DFT results

- Pb$_{2}$SnSe$_{3}$ (1 0 0) surface (Immm), 4.3-Å-thick slab: RPBE CBM depth below vacuum 3.00 eV
- GeBiSbSe$_{4}$ (R3m), atomically thin sheet, 2-layer stack: PW91 (remark: doubtful) vacuum work function 4.77 eV
- InGa$_{5}$As$_{6}$ (0 1 0) surface (Cm), 12.2-Å-thick slab: PBE0@PBE theoretical energy band gap 2.11 eV
- cattierite (CoS$_{2}$): PBE net spin moment 0.30 μB/atom [experimental value: saturation moment per atom = 0.28 μB (bulk, printed per Co atom)]